Simulation summary

- W5CrN6 in P3m1, neutral W vacancy (site 5 of 5), 48-atom cell: LDA D(E) averaged from about 0.4 eV below to about 0.4 eV above EF 0.607 states/eV per atom, spin polarisation in the vicinity of the Fermi level 5.32 %, maximum site-projected spin moment 1.499 Bohr magnetons
- Ga1 Mg1 Sc1(100) in #62, 13.0 Å film: PBEsol surface energy γ 1.37 J m-2
- Mg2 O3 Sr1(100) in #71, 5.0 Å film: HSE06 theoretical lowest direct band-gap energy E_dir 2.725 eV
- Hf3 Si2, (101) slab, about 8 Å thick, with Zr for the outermost Hf: PBEsol work function Φ 3.73 eV
- Al1 Au8 Pd2 in #2, V_Au^{0} (site 1 of 4), 33-atom cell: PBEsol D(E) averaged from about 0.4 eV below to about 0.4 eV above EF 0.374 states/eV per atom
- Cu1 Pt3 Sc2 Si4 in #115, Sc_Pt^{0} (5-fold site), 40-atom cell: vdW-DF3-opt2 D(E) averaged from about 0.4 eV below to about 0.4 eV above EF 0.450 states/eV per atom
- Al1 C1 O1 Y1 in #186: MACE-MPA-0 (machine-learned potential) elastic constant C44 98.60 GPa, polycrystalline Poisson's ratio ν (Hill average) 0.250, aggregate compressional wave velocity VP 8.099 km s⁻¹, transverse wave speed cT in a polycrystalline solid 4.678 km s⁻¹, θD from elastic constants 647.6 K
- Re1 S4 Ta1 in #2: r2SCAN D(E) averaged from about 0.4 eV below to about 0.4 eV above EF 0.285 states/eV per atom